Computed values

- BaRh2AsP (Cmcm): r2SCAN meta-GGA Ba 5d contribution to N(EF) in states per eV per Ba atom 0.34, Rh 4d contribution to N(EF) in states per eV per Rh atom 0.52, As 4s contribution to N(EF) in states per eV per As atom 0.026, As 4p contribution to N(EF) in states per eV per As atom 0.33, P 3p contribution to N(EF) in states per eV per P atom 0.20
- La3PN5 (I4/mcm): r2SCAN meta-GGA La 5d PDOS per atom integrated over occupied states 1.4, La 5d-band center vs. EF (occupied states) -2.58 eV, La 4f PDOS per atom integrated over occupied states 0.2, La 4f-band center vs. EF (occupied states) -1.53 eV, P 3p PDOS per atom integrated over occupied states 1.1, P 3p-band center vs. EF (occupied states) -4.79 eV
- AuScAs2O7 (C2): HSE06 hybrid DFT computed energy gap 3.2 eV
- RbMgMoCl6 (P312): r2SCAN+U+rVV10 n-type DOS effective mass 6.2 m0, NC (300 K) 3.9e+20 per cm³, splitting between the lowest CB and the next like-spin CB 0.03 eV, energy separation to the opposite-spin conduction band minimum 0.37 eV, hole effective mass mh* 9.0 m0, hole DOS mass mdh 6.6 m0
- Li2BeI4 (I-42m): r2SCAN shifted to the HSE06 gap+SOC direct-transition absorption onset at α = 1 × 10⁴ cm⁻¹ 5.40 eV, computed excess of the optical onset over the energy gap 0.39 eV, direct-transition absorption onset at α = 10 × 10⁴ cm⁻¹ 5.92 eV, direct absorption coefficient at 589 nm 0.00 per μm, ideal solar cell efficiency for a 0.5 μm thick absorber with direct absorption only 0.0 %
- SnB2O3F2 (P31m): r2SCAN meta-GGA conduction-band effective mass 1.20 m0
- TbCoSi3 (I4mm): r2SCAN meta-GGA Fermi-level density of states 0.29 per eV per atom
- K2MnF5·H2O (P21/m): r2SCAN+U shifted to the HSE06 gap direct-transition absorption onset at α = 1 × 10⁴ cm⁻¹ 5.73 eV, computed excess of the optical onset over the energy gap 1.72 eV, direct-transition absorption onset at α = 10 × 10⁴ cm⁻¹ 6.93 eV, direct absorption coefficient at 589 nm 0.00 per μm, ideal solar cell efficiency for a 0.5 μm thick absorber with direct absorption only 0.0 %